DFT results

- palmierite-type barium orthovanadate, ε_[1-100] = +1.5%, uniaxial: PET-OMAD-S (machine-learned potential) energy relative to the unstrained cell 0.780 meV/atom, uniaxial stress, positive in tension 1.101 GPa
- Au4Si (I-42m, #121), ε_[110] = -4.5%, uniaxial: optB88-vdW (remark: doubtful) energy relative to the unstrained cell 4.393 meV/atom
- Ba6S5Te (C2/m, #12), [001]–[010] shear strain: +6.75%: DFT (PBEsol) energy relative to the unstrained cell 11.54 meV/atom, shear stress 1.640 GPa
- MgCdSnS3 (P3m1), +1% biaxial strain in the (11-20) plane: DFT (PBEsol) energy relative to the unstrained cell 1.542 meV/atom, mean in-plane stress, positive in tension 1.201 GPa
- CaO (calcium oxide), ε_[110] = -1.5%, uniaxial: DFT (r2SCAN) energy relative to the unstrained cell 2.101 meV/atom, uniaxial stress, positive in tension -3.030 GPa
- WCo3Al2 (P4/mmm, #123), ε_biax = +0.75% in the (001) plane: EAM (force field) (remark: doubtful: it relaxed to a cell whose proportions differ from the given one's by over 8%) energy relative to the unstrained cell 0.223 meV/atom, mean in-plane stress, positive in tension 0.332 GPa
- wurtzite GaN (P63mc), +1% biaxial strain in the (10-10) plane: Tersoff (force field) energy relative to the unstrained cell 2.630 meV/atom, mean in-plane stress, positive in tension 3.664 GPa
- InAl3Ga2N6 (Cm, #8), ε_biax = +3% in the (001) plane: DFT (r2SCAN) energy relative to the unstrained cell 25.77 meV/atom, mean in-plane stress, positive in tension 11.42 GPa
- gamma-GaSe (R3m), +2.4% uniaxial strain along [1-100]: MACE-MPA-0+D3(BJ) (machine-learned potential) energy relative to the unstrained cell 3.386 meV/atom, uniaxial stress, positive in tension 1.832 GPa
- SrPdF6 (Fm-3m), +2% biaxial strain in the (001) plane: mBEEF energy relative to the unstrained cell 5.549 meV/atom, mean in-plane stress, positive in tension 2.383 GPa
- monoclinic hafnium oxide, +3% strain along the [001] axis, no transverse cell relaxation: DFT (r2SCAN) energy relative to the unstrained cell 9.402 meV/atom, uniaxial stress, positive in tension 9.480 GPa
- Pb3Sn3S2Se4 (P-3m1, #164), ε_[1-100] = +1.5%, uniaxial: DFT (r2SCAN) energy relative to the unstrained cell 1.196 meV/atom, uniaxial stress, positive in tension 0.932 GPa
- Sc2RuPt (P4/mmm, #123), ε_biax = +1% in the (100) plane: DFT (PBEsol) energy relative to the unstrained cell 3.127 meV/atom, mean in-plane stress, positive in tension 3.005 GPa
- Mg2SiO4 (P-3m1), +2.4% uniaxial strain along [1-100]: SevenNet-l3i5 (machine-learned potential) energy relative to the unstrained cell 2.105 meV/atom, uniaxial stress, positive in tension 2.494 GPa
- Zr3SSe5 (P3m1), +1% biaxial strain in the (0001) plane: DFT-LDA energy relative to the unstrained cell 1.639 meV/atom, mean in-plane stress, positive in tension 1.308 GPa
- NaCaLaBr6 (P3), -1.5% biaxial strain in the (11-20) plane: DFT (PBEsol) energy relative to the unstrained cell 2.021 meV/atom, mean in-plane stress, positive in tension -0.796 GPa